DFT results

RhAgF<sub>6</sub> (R-3); RPA@r²SCAN; ΔH<sub>f</sub> -1.28 eV per atom
VNbO4 (Cmmm); r2SCAN meta-GGA; ΔH<sub>f</sub> -2.82 eV per atom
Lu4Sn3GeO14 (R-3m); MACE-MPA-0 (machine-learned potential); ΔH<sub>f</sub> -2.77 eV per atom
Sn2Ge3C (P3m1); mBEEF (remark: doubtful: it includes the strain energy of another functional's geometry); ΔH<sub>f</sub> 0.43 eV per atom
In2BiS (R-3m); rMS-RPBEl; ΔH<sub>f</sub> -0.06 eV per atom
Ag<sub>4</sub>InSn<sub>2</sub>Sb (Pmm2); PET-OMat-S (machine-learned potential); ΔH<sub>f</sub> 0.03 eV per atom
Ag<sub>7</sub>Mg (Fmmm); HSE06 hybrid DFT; ΔH<sub>f</sub> -0.08 eV per atom
CaLuSi<sub>2</sub> (Amm2); DFT-LDA (remark: doubtful: it includes the strain energy of another functional's geometry); ΔH<sub>f</sub> -0.68 eV per atom
TiCo<sub>2</sub> (I4<sub>1</sub>/amd); SevenNet-l3i5 (machine-learned potential); ΔH<sub>f</sub> -0.35 eV per atom
Sr<sub>3</sub>C (Cmme); rev-vdW-DF2; ΔH<sub>f</sub> 0.51 eV per atom
YScTe<sub>4</sub> (C2/m); PET-OMAD-S (machine-learned potential); ΔH<sub>f</sub> -1.12 eV per atom
MnTaSe<sub>3</sub> (P2<sub>1</sub>/m); HSE06 hybrid DFT (remark: doubtful: it includes the strain energy of another functional's geometry); ΔH<sub>f</sub> -0.79 eV per atom
Cd<sub>4</sub>HgSTe<sub>4</sub> (Cm); r2SCAN meta-GGA; ΔH<sub>f</sub> -0.51 eV per atom
PtBiSe (Pmn2<sub>1</sub>); BEEF-vdW; ΔH<sub>f</sub> -0.29 eV per atom
BaCo<sub>4</sub>O<sub>7</sub> (P6<sub>3</sub>/m); r2SCAN meta-GGA (remark: not the ground state); ΔH<sub>f</sub> -1.59 eV per atom
MgInSnAs (P4mm); WC (remark: doubtful: it includes the strain energy of another functional's geometry); ΔH<sub>f</sub> -0.11 eV per atom